| Crystal | Case | Method | Remark | Result |
|---|---|---|---|---|
| reaction Ni(CH3N(CH3)CH2CHN(CH3)CH3)* → Ni* + CH3N(CH3)CH2CHN(CH3)CH3* on Ni-terminated δ-Ni2Si(100) (axes b < a < c) | - | r2SCAN+rVV10//rev-vdW-DF2 | this method puts whole depositions too far uphill | ΔE of reaction with adsorbates at infinite separation 0.15 eV |
| reaction MoO2(acac)2* → MoO2(acac)* + acac* on Mo(111) | acac: acetylacetonate | optB88-vdW//rev-vdW-DF2 | this method puts whole depositions too far uphill | ΔE of reaction with adsorbates at infinite separation -1.28 eV |
| the reaction CO2* → CO* + O* on Al/Rh-terminated RhAl(110) | - | optB88-vdW//rev-vdW-DF2 | not checked against measurements | ΔE of reaction with adsorbates at infinite separation -1.23 eV |
| reaction Ti(CH3CH(CH2)CH3)CpCl2* → TiCpCl2* + CH3CH(CH2)CH3* on Al-terminated Al3Ti(110) | - | RPBE//rev-vdW-DF2 | this method puts whole depositions too far uphill | ΔE of reaction with adsorbates at infinite separation -1.30 eV |
| a-Si3N4 with 4.3 NH2/nm² and 4.3 NH/nm² | reaction N-[C2H6ClSi]* + HfCl4 → N-HfCl3* + [C2H6ClSi]Cl at a full inhibitor layer of dichlorodimethylsilane (bound by SiMe2Cl2 + H* → SiC2H6Cl* + HCl; 2.6 per nm²), 1.16 nm² cell | r2SCAN+rVV10 | not checked against measurements; its edge-sharing tetrahedra may be unusually reactive; one patch of a glass that a learned potential made; the slab has a lower form | reaction energy to the adsorbed products, relative to the separated reactants 0.43 eV; overall energy change of reaction from isolated reactants to isolated products 0.68 eV |
| C6* (chain) → 2 CCC* on Ir(111) | chain-C6: a chain of bare carbon atoms | rev-vdW-DF2 | not checked against measurements | ΔE of reaction with adsorbates at infinite separation 0.77 eV |
| Co(0001) with its terrace covered by 1.2 Br per nm² | etch step *CoBr + *Br → CoBr2(g) (the Co is an adatom, and takes Br from the terrace), 0.84 nm² cell | RPBE//r2SCAN+rVV10 | not checked against measurements | energy of reaction to the adsorbed products, desorption energy not included 0.14 eV |
| amorphous SiO2 with 4.1 OH per nm² | reaction aniline → NHPh* + H* (by N-H scission, opening one of the surface's Si-O bonds), 1.45 nm² cell | ωB97M-V//r2SCAN+rVV10 | not checked against measurements; one patch of a glass that a learned potential made; the slab has a lower form | reaction energy to the adsorbed products, relative to the separated reactants -0.51 eV |
| CCCCC* formation from the C5* ring on Rh(111) | ring-C5: a ring of bare carbon atoms | r2SCAN+rVV10//rev-vdW-DF2 | not checked against measurements; the slab's lower magnetic state isn't used | ΔE of reaction with adsorbates at infinite separation -1.76 eV |
| elementary step HCOOH* → COOH* + H* on EtCp-covered Ru(0001) (1.3 EtCp nm⁻²) | 1.59 nm² cell | RPBE//rev-vdW-DF2 | not checked against measurements | ΔE of reaction with adsorbates at infinite separation -0.47 eV |
| elementary step Ti(CH2)Cl3* → TiCl3* + CH2* on TiN(100) with mixed N/Ti termination | - | rev-vdW-DF2 | this method puts whole depositions too far uphill | ΔE of reaction with adsorbates at infinite separation 1.49 eV |
| Si(100)-(2×1) with two H per dimer, one on each dimer atom | reaction Si-H* + Ru(EtCp)(dmpd) → Si-Ru(dmpd)* + EtCpH (with further changes of bonds; Ru(EtCp)(dmpd) = (2,4-dimethylpentadienyl)(ethylcyclopentadienyl)ruthenium), 1.18 nm² cell | rev-vdW-DF2//r2SCAN+rVV10 | not checked against measurements; other bonds change too | overall energy change of reaction from isolated reactants to isolated products 0.48 eV; gaseous product desorption energy 0.21 eV |